adsorbed Au monomer on Ti(0001) stretched biaxially by 1.5% / DFT-PBEsol / d(ad–Ti), shortest, most stable site: 2.60 Å / Δz from the clean surface's topmost atom, at the most stable binding site: 1.90 Å / unsigned Hirshfeld spin moment of the adatom in its ground-state adsorption site: 0.01 μ_B